Calculated properties

We ran r2SCAN meta-GGA on Al1 Ge3 Y2 (space group Pnma, orthorhombic) and found that its C44 is 57.3 GPa, its C55 is 33.9 GPa and its C66 is 64.2 GPa.
We ran r2SCAN meta-GGA on Ba1 O6 Pd1 Se2 (space group C2/c, monoclinic) and found that its C46 is 9.0 GPa.
We ran r2SCAN meta-GGA on Ga1 La1 O1 S2 (space group Pbcm, orthorhombic) and found that its C44 is 49.2 GPa, its C55 is 19.2 GPa and its C66 is 48.6 GPa.
We ran r²SCAN+rVV10 on C26H16N8O2 (space group P-1, triclinic) and found that its C44 is 13.6 GPa, its C55 is 7.6 GPa, its C66 is 8.8 GPa, its C14 is 3.4 GPa, its C15 is 0.5 GPa and its C16 is 1.2 GPa.
We ran r²SCAN+rVV10 on Ba2 In1 Pr1 Se5 (space group Cmc2_1, orthorhombic) and found that its C44 is 18.9 GPa, its C55 is 33.8 GPa and its C66 is 24.6 GPa.
We ran r2SCAN meta-GGA on O7 P2 Pt1 (space group P-1, triclinic) and found that its C11 is 156 GPa, its C12 is 60.1 GPa, its C13 is 77.2 GPa, its C22 is 115 GPa, its C23 is 73.3 GPa and its C33 is 127 GPa.
When LaPd2Al (space group P63/mmc) is calculated with r2SCAN meta-GGA, the C11 is 156 GPa, the C12 is 78.3 GPa, the C13 is 63.4 GPa, the C33 is 110 GPa and the C44 is 26.6 GPa.
When Au1 La1 Pd1 (space group P-62m, hexagonal) is calculated with r2SCAN meta-GGA, the C11 is 130 GPa, the C12 is 79.5 GPa, the C13 is 77.2 GPa, the C33 is 106 GPa and the C44 is 31.1 GPa.
When Ir1 O6 Sr3 (space group R-3, rhombohedral) is calculated with r2SCAN meta-GGA, the C15 is 5.0 GPa.
We ran r²SCAN+rVV10 on C10H11NO2 (space group P2_1, monoclinic) and found that its C46 is -2.7 GPa.
We ran r²SCAN+U on Cr10 O15 Sr1 (space group Cmce, orthorhombic) and found that its C11 is 281 GPa, its C12 is 117 GPa, its C13 is 117 GPa, its C22 is 270 GPa, its C23 is 127 GPa and its C33 is 289 GPa.
We ran r2SCAN meta-GGA on B4 Rh4 Sr1 (space group P4_2/n, tetragonal) and found that its C11 is 276 GPa, its C12 is 135 GPa, its C13 is 168 GPa, its C33 is 366 GPa, its C44 is 91.8 GPa and its C66 is 108 GPa.
When Ti3Nb2Sn (space group Cmmm) is calculated with r2SCAN meta-GGA, the C11 is 209 GPa, the C12 is 82.5 GPa, the C13 is 112 GPa, the C22 is 219 GPa, the C23 is 111 GPa and the C33 is 174 GPa.
When Ag2SiS3 (space group Cmc21) is calculated with r2SCAN meta-GGA, the C11 is 61.8 GPa, the C12 is 51.4 GPa, the C13 is 37.7 GPa, the C22 is 92.0 GPa, the C23 is 54.9 GPa and the C33 is 91.7 GPa.
We ran r2SCAN meta-GGA on Pd2 Sc2 Si1 (space group C2/c, monoclinic) and found that its C44 is 51.8 GPa, its C55 is 43.2 GPa, its C66 is 65.5 GPa, its C15 is -26.4 GPa, its C25 is 4.9 GPa and its C35 is 10.8 GPa.
We ran r2SCAN meta-GGA on Ga2 Ir1 Sr2 (space group C2/m, monoclinic) and found that its C44 is 28.0 GPa, its C55 is 26.6 GPa, its C66 is 21.1 GPa, its C15 is 0.5 GPa, its C25 is 8.6 GPa and its C35 is 0.1 GPa.
We ran r²SCAN+rVV10 on Ba3Al2S6 (space group C2/c) and found that its C46 is -2.1 GPa.
When O5 Sb2 Sr2 (space group Pnma, orthorhombic) is calculated with r2SCAN meta-GGA, the C44 is 32.2 GPa, the C55 is 15.6 GPa and the C66 is 28.7 GPa.
When Cl1 H1 Li2 O1 (space group Pnma, orthorhombic) is calculated with r2SCAN meta-GGA, the C11 is 32.3 GPa, the C12 is 7.2 GPa, the C13 is 25.0 GPa, the C22 is 61.3 GPa, the C23 is 11.2 GPa and the C33 is 34.2 GPa.
When C14H24Ag2F4O4S4 (space group P-1, triclinic) is calculated with r²SCAN+rVV10, the C45 is 0.8 GPa, the C46 is 0.5 GPa and the C56 is 2.4 GPa.
We ran r²SCAN+U on Ge1 Ni1 O3 (space group R-3, rhombohedral) and found that its C11 is 398 GPa, its C12 is 164 GPa, its C13 is 126 GPa, its C33 is 331 GPa, its C44 is 93.4 GPa and its C14 is 4.5 GPa.
We ran r2SCAN meta-GGA on Ca2 In1 Zn6 (space group P-3m1, trigonal) and found that its C11 is 81.3 GPa, its C12 is 41.6 GPa, its C13 is 47.8 GPa, its C33 is 91.2 GPa, its C44 is 27.9 GPa and its C14 is 21.6 GPa.
When BaZrWN4 (space group P21/m) is calculated with r2SCAN meta-GGA, the C46 is -10.3 GPa.
When Ba1 Mn3 O14 P4 (space group P2_1/c, monoclinic) is calculated with r²SCAN+U, the C11 is 135 GPa, the C12 is 54.5 GPa, the C13 is 67.0 GPa, the C22 is 116 GPa, the C23 is 57.7 GPa and the C33 is 171 GPa.